Simulation summary

Formula  Space group  System  Method  Remark  Result
gas-phase abstraction Ta((CH3)3CN)(N(CH3)2)3 + H → Ta(CH3C(CH2)(CH3)N)(N(CH3)2)3 + H2  -  -  PBE0-D3(BJ)//ωB97X-D3(BJ)  the same calculation in ωB97M-V missed its lab check on transition metals' reaction enthalpies  reaction enthalpy at 298 K -0.7 kJ/mol
rhombohedral GaInZnO4  R3m, no. 160  substitutional Zr impurity at the In site, ordered structure, charge state +1, phonon-carrier scattering neglected, defect concentration 1×10²⁰ cm⁻³, directionally averaged  r2SCAN + T-matrix and Boltzmann transport  this method missed its lab check on dopants that give free carriers; the defect's scattering is probably a little low; the change in the bonds probably reaches beyond the atoms calculated; the real, disordered material conducts heat much less well  lattice thermal conductivity at 300 K (with only the defect's force-constant change) 23.5 W/(m K)
amorphous SiO2 film surface with an areal OH density of 4.1/nm²  -  reaction O-H* + MoOCl4 → O-MoOCl3* + HCl at a full inhibitor layer of trimethoxy(propyl)silane (bound by Si(nPr)(OMe)3 + H* → SiC5H13O2* + CH4O; 2.8 per nm²), 1.45 nm² supercell, gas pressure 10 Pa  transition-state theory on rev-vdW-DF2//r2SCAN+rVV10  not checked against measurements; one patch of a glass that a learned potential made; the slab has a lower form; with estimated vibrations  log10 of the net rate per site in s⁻¹, ignoring competing reactions (250 °C) -25.7; log10 of the net rate per site in s⁻¹, ignoring competing reactions (400 °C) -20.2; log10 of the net rate per site in s⁻¹, ignoring competing reactions (550 °C) -16.7
otherwise H-terminated Si(001)-2×1  -  band of the Ge-H stretch of GeH bonded to Ge and two Si (one mode per cell) at the reacting site after the step SiH4(g) → SiH3* + H* (at the two atoms of one dimer (bare Ge and bare Ge)), simulation cell of 2.4 nm²  DFT (PBEsol)  not checked against measurements; the product may have lower forms; rough, from few k-points  infrared intensity (per cell, summed over both in-plane directions) 33 km/mol
amorphous indium-zinc oxide (2:1 In:Zn)  -  O atom (bonded to 1 In and 3 Zn; 3.61 Å from the defect) at interstitial H (charge -1; as a hydroxyl; nearest metals Zn at 2.5 Å, Zn at 2.6 Å, In at 2.6 Å, In at 2.6 Å and In at 2.8 Å)  DFT (r2SCAN)  not checked against measurements; a learned potential made the glass; it may ionize in a larger cell; metals trap two of the electrons, and in HSE06 such forms are almost never as stable as charge +1; includes a lasting rearrangement of the glass; without the cell's charged background, about 0.2 eV higher per unit of positive charge; with the core hole its sign may differ  initial-state O 1s binding-energy shift (relative to its element's mean in the defect-free film) -0.29 eV; initial-state O 1s binding-energy shift (relative to the same atom without the defect) -0.52 eV
monoclinic AlCu  C2/m, no. 12  randomly located copper vacancy defects (V_Cu), concentration 6% on the copper sublattice, 3.0 per 100 sites overall  DFT (PBEsol)  -  density of states at the Fermi level 0.23 states/(eV atom)
tetragonal (P42/nmc) ZrO2 with Gd on 6.25% of the cation sites, Ga on 6.25% of the cation sites and compensating vacancies on 3.12% of the O sites  -  stress-free, one quasi-random Zr28Gd2Ga2O62 cell  DFT (PBEsol)  not checked against measurements  shortest edge of the pseudocubic cell 5.081 Å; middle edge of the pseudocubic cell 5.120 Å; longest edge of the pseudocubic cell 5.121 Å
CH2CH* on Mo(111)  -  -  optB88-vdW//rev-vdW-DF2  the same calculation in rev-vdW-DF2 missed its lab check  formation energy (against CH4(g) and H2(g)) 1.31 eV